Compound, Symmetry, Theory, Result
Ba2FeN2, C2/m, r2SCAN, maximum local magnetic moment 2.47 Bohr magnetons; net magnetization 0.00 T; energy by which FM order is favored over the best competing order -309.9 meV per magnetic atom
ZnHf2O5, Cmc21, r2SCAN, cell volume per atom 11.4 A^3/atom
Mo2O3, R-3c, r2SCAN+U, net spin moment 0.00 μ_B/atom
Bi2FeCrO6, R3, r2SCAN+U, mass per unit volume 8.42 g/cm^3; E_compound − E_competing phases 20 meV atom⁻¹